DFT results

Substitutional N on the O site (site 2 of 3) in RhSrBaO3 in C2/m, #12 (sublattice concentration 1/18) was studied in r2SCAN meta-GGA, where its density of states within about 0.4 eV of the Fermi level equals 0.484 states/eV per atom. A neutral Rb vacancy in Rb2TcF6 in P-3m1 (27-atom cell) was studied in GGA-PBEsol (remark: doubtful: the average over energy may be far from the value at the Fermi level itself, and can even change the other way), where its density of states within about 0.4 eV of the Fermi level equals 0.962 states/eV per atom. Within MGGAC, neutral antisite Pt on the Hf sublattice in Pd2PtHf in Cmcm, #63 (calculated in a cell of 32 atoms) is found to have a density of states within about 0.4 eV of the Fermi level of 0.367 states/eV per atom. In3SbTe6 in Pm, #6 was studied in r2SCAN+D4, where its density of states within about 0.4 eV of the Fermi level equals 0.244 states/eV per atom. Within r2SCAN+SOC, substitutional S on the Te site (next to 1 Ge and 2 Sb) in a sheet of GeSbTe3 (16.7% S-doped) is found to have a density of states within about 0.4 eV of the Fermi level of 0.434 states/eV per atom. A neutral H interstitial in Ta13W3 in Amm2 (32-atom cell) was studied in GGA-PBEsol, where its density of states within about 0.4 eV of the Fermi level equals 1.055 states/eV per atom. Substitutional Cu on the Pt site in PtBaP2 in P2/m, #10 (sublattice concentration 1/8) was studied in r2SCAN meta-GGA, where its density of states within about 0.4 eV of the Fermi level equals 0.153 states/eV per atom. Substitutional Hg on the Al site (site 1 of 3) in ordered Mg0.5Zn1.5LaAl2 in C222, #21 (sublattice concentration 1/12) was studied in r2SCAN meta-GGA, where its density of states within about 0.4 eV of the Fermi level equals 0.330 states/eV per atom. Within OFR2, a neutral vacancy on the Ru sublattice (next to 1 Ag, 9 Al and 4 Ru) in Al6AgNiRu2 in Amm2, #38 (calculated in a cell of 30 atoms) is found to have a density of states within about 0.4 eV of the Fermi level of 0.264 states/eV per atom. Substitutional Ce on the La site in Ga5PdLa in P4/mmm, #123 (sublattice concentration 1/4) was studied in r2SCAN meta-GGA, where its density of states within about 0.4 eV of the Fermi level equals 0.484 states/eV per atom. As substituting for Si in Mg2LaSi2 in I4/mmm (10% As) was studied in HSE06 hybrid DFT, where its density of states within about 0.4 eV of the Fermi level equals 0.337 states/eV per atom. Within WC, Zr substituting for Ca in CaRhAl5 in P4/mmm (1 in 4) is found to have a density of states within about 0.4 eV of the Fermi level of 0.298 states/eV per atom. Within HSE06 hybrid DFT, Zr2Cu2P3 in P-1 is found to have a density of states within about 0.4 eV of the Fermi level of 0.283 states/eV per atom. Neutral antisite Cr on the Al sublattice (next to 11 Al and 1 Cr) in Al8Cr in I4/mmm, #139 (calculated in a cell of 27 atoms) was studied in HSE06 hybrid DFT, where its density of states within about 0.4 eV of the Fermi level equals 0.367 states/eV per atom, its spin polarisation near the Fermi level equals -3.52 % and its largest spin moment on one atom equals 3.605 μB. Within vdW-DF-C09, substitutional Zn on the Al site in SnAlMg4 in P4/mmm, #123 (sublattice concentration 1/4) is found to have a density of states within about 0.4 eV of the Fermi level of 0.340 states/eV per atom. CoVTa in P4/nbm, #125 was studied in DFT-LDA, where its density of states within about 0.4 eV of the Fermi level equals 1.124 states/eV per atom. Within vdW-DF2, In2Cu3 in P-3m1, #164 is found to have a density of states within about 0.4 eV of the Fermi level of 0.225 states/eV per atom. Substitutional Se on the S site in ordered YTe0.5S0.5 in P63/mmc, #194 (sublattice concentration 1/8) was studied in WC, where its density of states within about 0.4 eV of the Fermi level equals 0.341 states/eV per atom. Within r2SCAN meta-GGA, substitutional Zr on the Ta site in PtCo5TaTi in Pmm2, #25 (sublattice concentration 1/4) is found to have a density of states within about 0.4 eV of the Fermi level of 0.864 states/eV per atom. Within GGA-PBEsol, substitutional B on the N site in ordered Ti2Sn0.5Si0.5N in P-6m2, #187 (sublattice concentration 1/8) is found to have a density of states within about 0.4 eV of the Fermi level of 0.528 states/eV per atom. Within r2SCAN meta-GGA, Zr2BTe in P63/mmc, #194 is found to have a density of states within about 0.4 eV of the Fermi level of 0.416 states/eV per atom. GaMn3C in R-3m, #166 was studied in GGA-PBEsol, where its density of states within about 0.4 eV of the Fermi level equals 0.875 states/eV per atom, its spin polarisation near the Fermi level equals -26.71 % and its largest spin moment on one atom equals 1.215 μB. In the lab, GaMn3C (cubic, Pm-3m) shows an ordered moment of 1.8 μB (for Mn, 4.2 K). Ba2ScPd4Sn3 in P-4m2 was studied in optB88-vdW, where its density of states within about 0.4 eV of the Fermi level equals 0.653 states/eV per atom. Within vdW-DF2, La6GeBi2Te3 in C2/m, #12 is found to have a density of states within about 0.4 eV of the Fermi level of 0.459 states/eV per atom.